Calculated properties

Crystal & Space group & Functional & Result \\
\hline
In$_{6}$Se$_{3}$S$_{2}$ & R$\bar{3}$m, no. 166 & r2SCAN+rVV10 & second-order elastic constant C$_{11}$ 77.6 GPa; second-order elastic constant C$_{12}$ 34.0 GPa; second-order elastic constant C$_{13}$ 31.7 GPa; second-order elastic constant C$_{33}$ 49.4 GPa; second-order elastic constant C$_{44}$ 20.6 GPa; second-order elastic constant C$_{14}$ -7.8 GPa \\
La$_{6}$Sb$_{2}$PSe$_{3}$ & C2/m, no. 12 & r2SCAN+rVV10 & second-order elastic constant C$_{46}$ -11.0 GPa \\
PdScSi & Pnma, no. 62 & r²SCAN & second-order elastic constant C$_{44}$ 83.7 GPa; second-order elastic constant C$_{55}$ 54.4 GPa; second-order elastic constant C$_{66}$ 53.0 GPa \\
MgCuP & F-43m & r²SCAN & second-order elastic constant C$_{11}$ 144 GPa; second-order elastic constant C$_{12}$ 57.9 GPa; second-order elastic constant C$_{44}$ 42.9 GPa \\